Calculated properties

compound  symmetry  method  bulk modulus [GPa]
Nb₈V  I4/mmm  SevenNet-0 (machine-learned potential)  175
Hf₄NiSi  P4/mcc  PET-OMat-S (machine-learned potential)  129
Al₃As₂GaSb₂  Cmm2  PET-MAD-S 1.6 (machine-learned potential)  58
La₈PdSn₂  C2/m  PBEsol  45
CoCu₇Pt₄  P2/m  EAM (force field)  167
In5Ga2AsSb6  Cm  PBEsol  46
GeMgP₄SiZn  I4̄  PBEsol  80
BeMgP₄PbSn  I4̄  HSE06  68
MgS₄Y₈  I4/m  PBEsol  61
NbNiSn  F-43m  PBEsol  159
BaSr5ZrO8  Immm  r²SCAN  90
FeSSe  P2₁/c  PET-OMat-S (machine-learned potential)  134